Calculated properties

Q: What does DFT-PBE give for a neutral Te vacancy in PbSnSeTe (space group R3m) (28-atom cell, from the pure elements) (remark: doubtful: it includes the strain energy of another functional's geometry)?
A: The energy of formation is 1.34 eV.

Q: What does rev-vdW-DF2 give for a neutral O vacancy in α-PbO (space group P4/nmm) (under -1.5% of biaxial strain in the (001) plane, 32-atom cell, O-rich)?
A: The energy of formation is 3.64 eV.

Task: estimate the PET-MAD-S 1.6 (machine-learned potential) result for a neutral nitrogen-on-carbon antisite defect in rhombohedral Ti5CN4 (space group R-3m) (40-atom supercell, referenced to the pure elements).
Answer: energy of formation -1.78 eV

Task: estimate the PET-OMat-S (machine-learned potential) result for a neutral indium-site vacancy (next to 3 As and 1 P) in monoclinic GaIn4P3As2 (space group Cm) (30-atom supercell, referenced to the pure elements).
Answer: energy of formation 3.25 eV

Q: What does DFT-PBEsol give for a neutral nickel-site vacancy in tetragonal Ni2KSe2 (space group I4/mmm) (25-atom supercell, referenced to the pure elements)?
A: The energy of formation is 0.37 eV.

Task: estimate the DFT-r2SCAN result for a neutral Si vacancy (site 2 of 2) in SnSi4Ge5 (space group Cm) (30-atom cell, from the pure elements) (remark: doubtful: it includes the strain energy of another functional's geometry).
Answer: energy of formation 2.89 eV

Q: What does DFT (LDA) give for a neutral niobium-site vacancy (next to 6 S) in hexagonal NbSSe (space group P-6m2) (24-atom supercell, referenced to the pure elements) (remark: doubtful: it includes the strain energy of another functional's geometry)?
A: The energy of formation is 5.96 eV.

Task: estimate the DFT-PBE result for a neutral arsenic-on-calcium antisite defect in trigonal Al2InCaAs (space group P3m1) (30-atom supercell, referenced to the pure elements).
Answer: energy of formation 2.57 eV

Task: estimate the DFT-PBE result for a neutral nitrogen interstitial defect in V2Ta Laves phase (space group Fd-3m) (24-atom supercell, Ta-rich conditions).
Answer: energy of formation -1.69 eV

Task: estimate the DFT-r2SCAN result for a neutral oxygen-site vacancy (site 4 of 4) in trigonal Mg4GeSiO8 (space group P3m1) (28-atom supercell, referenced to the pure elements).
Answer: energy of formation 4.55 eV

Q: What does DFT (LDA) give for a neutral arsenic-site vacancy (4-fold site) in rhombohedral Cd4CsAs3 (space group R-3m) (32-atom supercell, referenced to the pure elements) (remark: doubtful: it includes the strain energy of another functional's geometry)?
A: The energy of formation is 1.40 eV.

Task: estimate the PET-OMat-S (machine-learned potential) result for a neutral oxygen-site vacancy in trigonal Hf6O (space group P-31c) (42-atom supercell, Hf-rich conditions).
Answer: energy of formation -0.04 eV